DFT results

At the r2SCAN+rVV10 level, MnAl$_{2}$Te$_{4}$ (space group I$\bar{4}$2m, No. 121) (+1.12% shear strain between [001] and [110]) shows a theoretical band gap of 1.31 eV. According to MACE-MPA-0 (machine-learned potential), MgMoO4 (space group C2/c) (remark: without LO-TO splitting) has a highest optical phonon frequency at Γ of 811 1/cm. According to PBEsol, Al$_{7}$N$_{2}$P$_{5}$ (space group R3m, No. 160) has an elastic-constant Debye temperature T$_{D}$ of 539.8 K. At the HSE06 level, infinite-layer CaCuO$_{2}$ (-2% uniaxial strain along [100]) shows a theoretical band gap of 0.00 eV. As measured, unstrained CaCuO2 (P4/mmm) has a band gap of 1.5 eV. At the SevenNet-l3i5+D3(BJ) (machine-learned potential) level, LaSbS$_{2}$F$_{2}$ (space group Pmn2$_{1}$, No. 31) (remark: without LO-TO splitting) shows a highest optical phonon frequency at Γ of 379 1/cm. According to rVV10, V2SSeTe2 (space group P3m1) has a formation enthalpy of -0.53 eV atom⁻¹. At the MS-B86bl level, TaPt (space group P4/nmm, No. 129) (+1.5% biaxial strain in the (100) plane) shows a density of electronic states g(E) within roughly 0.2 eV on either side of the Fermi level of 0.446 states/eV per atom, a Fermi-surface average of v$_{F}$ of 5.808 10⁵ m/s, a strain energy per atom of 5.602 meV per atom and a ⟨σ$_{∥}$⟩ (tension positive) of 3.424 GPa. According to r²SCAN, RbTlSiSe3 (space group P1) has a formation enthalpy of -0.87 eV atom⁻¹.